Task: estimate the ωB97X-D3(BJ) result for gaseous MoI⁻ (septet, anion of: molybdenum monoiodide).
Answer: vibrational zero-point energy 0.010 eV and ωe 157 cm⁻¹

Q: What does PBEsol on rescaled r2SCAN geometries (VASP) give for one B atom replacing one Si atom at the (3,1)-type single Shockley SF on (0001) in hexagonal SiC (space group P63mc) (4H polytype, Zhdanov numbers counted towards the Si face, charge -1) (remark: not checked against measurements; uncertain by about 0.005 eV from the potential step across the fault)?
A: The segregation energy (on the site nearest the fault plane, negative if bound, from the bulk's hexagonal site, from the side of the polar fault on which the guest's energy is lower) is -0.010 eV and the segregation energy (on the lowest site near the fault, negative if bound, from the bulk's hexagonal site, from the side of the polar fault on which the guest's energy is lower) is -0.050 eV.

Task: estimate the PBEsol result for the (43-73) twin interface in Ru (hcp) (remark: not checked against measurements; a lower structure may exist; may depend on the cell's size).
Answer: separation work 5.56 J/m2

Task: estimate the r2SCAN+rVV10//rev-vdW-DF2 result for P2 adsorbed on the Si-terminated (112) surface of tetragonal MoSi2 (remark: the same calculation in rev-vdW-DF2 missed its lab check; the surface itself rearranges).
Answer: E_f (vs. PH3(g), H2(g)) -2.06 eV

Q: What does rev-vdW-DF2//r2SCAN+rVV10 give for the reaction N(surface) + 3/2 F2(g) → 3 F(surface) + 1/2 N2(g) on initially bare AlN(10-10) with 3.2 N per nm² removed and 3 F put in place of each (0.93 nm² cell) (remark: not checked against measurements)?
A: The ΔEr averaged over coverage from 0 to this value is -12.99 eV.

Q: What does transition-state theory on r2SCAN+rVV10 give for the reaction Si-O + NH3 → Si-NH2 + H-O of one molecule with one Si-O bond in SiO2 in non-crystalline form (at one 1.63 Å bond picked as typical, with the attacked Si bonded to 4 O, and the leaving O to 2 Si at an angle of 125° to the bond) (remark: not checked against measurements; a learned potential made the glass; rough, as the saddle's unstable mode wasn't resolved; no tunnelling or back reaction)?
A: The base-10 logarithm of the ZPE-inclusive rate prefactor in s⁻¹ at 900 °C is 11.3.

Task: estimate the r2SCAN + transition-state theory with r2SCAN vibrations result for the Ru vacancy on Ru/Si-terminated CsCl-type RuSi(110) (ideal cut) (remark: this method missed its lab check on pure metals' adatoms).
Answer: lg D_defect (D in cm²/s, 300 °C, ⊥ [001]) -29.6, log10(δD_s / cm³ s⁻¹) at 100 °C across [001], stoichiometric crystal -55.7, log10(δD_s / cm³ s⁻¹) at 300 °C across [001], stoichiometric crystal -39.4 and log10(δD_s / cm³ s⁻¹) at 400 °C across [001], stoichiometric crystal -34.8

Q: What does rev-vdW-DF2//r2SCAN+rVV10 give for the reaction BuCCH → C6H9* + H* (by C-H scission; BuCCH = 1-hexyne) on amorphous Al2O3 surface bearing 7.2 OH groups per nm² (1.11 nm² cell) (remark: r2SCAN+rVV10 missed its lab check on barriers; a lower path may exist; includes a surface proton's move; one patch of a glass that a learned potential made; the slab has a lower form)?
A: The transition-state energy relative to the adsorbed state is 1.27 eV.